{"compound": "CeCr(BO3)2", "space_group": "R-3", "method": "r²SCAN+U", "me* (DOS) [m0]": 4.9, "NC (300 K) [per cm³]": 2.7e+20, "splitting between the lowest CB and the next like-spin CB [eV]": 0.19, "energy of the opposite-spin conduction band minimum above the CBM [eV]": 0.88, "density of states effective mass of holes [m0]": 25, "effective density of states for holes at T = 300 K [per cm³]": 3.1e+21}
{"compound": "BaNiPuS4", "space_group": "P-1", "method": "r²SCAN", "me* (DOS) [m0]": 4.4, "NC (300 K) [per cm³]": 2.3e+20, "splitting between the lowest CB and the next like-spin CB [eV]": 0.00, "mh* [m0]": 12, "density of states effective mass of holes [m0]": 11, "effective density of states for holes at T = 300 K [per cm³]": 9.5e+20}
{"compound": "Cd3Cl12Cs4Pb", "space_group": "Im-3m", "method": "r²SCAN+rVV10", "me* (DOS) [m0]": 2.9, "NC (300 K) [per cm³]": 1.2e+20, "E_CB2 − E_CB1 [eV]": 0.58, "mh* [m0]": 0.59, "density of states effective mass of holes [m0]": 0.58, "effective density of states for holes at T = 300 K [per cm³]": 1.1e+19}
{"compound": "boyleite (ZnSO4·4H2O)", "method": "r²SCAN+rVV10", "me* (DOS) [m0]": 0.49, "NC (300 K) [per cm³]": 8.6e+18, "E_CB2 − E_CB1 [eV]": 0.78, "mh* [m0]": 16, "density of states effective mass of holes [m0]": 13, "effective density of states for holes at T = 300 K [per cm³]": 1.2e+21}
{"compound": "H6LaNaOs", "space_group": "F-43m", "method": "r²SCAN", "me* (DOS) [m0]": 1.8, "NC (300 K) [per cm³]": 5.9e+19, "E_CB2 − E_CB1 [eV]": 1.03, "mh* [m0]": 5.6, "density of states effective mass of holes [m0]": 10, "effective density of states for holes at T = 300 K [per cm³]": 7.9e+20}
{"compound": "As4Ca3Co3O16", "space_group": "P21/c", "method": "r²SCAN+U", "me* (DOS) [m0]": 2.0, "NC (300 K) [per cm³]": 7e+19, "splitting between the lowest CB and the next like-spin CB [eV]": 0.00, "density of states effective mass of holes [m0]": 14, "effective density of states for holes at T = 300 K [per cm³]": 1.3e+21, "ΔE to next VB (same spin) [eV]": 0.00}
{"compound": "Ca2K3O6Tc", "space_group": "C2/m", "method": "r²SCAN", "me* (DOS) [m0]": 21, "NC (300 K) [per cm³]": 2.5e+21, "splitting between the lowest CB and the next like-spin CB [eV]": 0.76, "mh* [m0]": 7.3, "density of states effective mass of holes [m0]": 9.5, "effective density of states for holes at T = 300 K [per cm³]": 7.3e+20}
{"compound": "CeKSe2", "space_group": "R-3m", "method": "r²SCAN+rVV10", "me* (DOS) [m0]": 21, "NC (300 K) [per cm³]": 2.5e+21, "splitting between the lowest CB and the next like-spin CB [eV]": 0.00, "energy of the opposite-spin conduction band minimum above the CBM [eV]": 0.20, "mh* [m0]": 46, "density of states effective mass of holes [m0]": 23}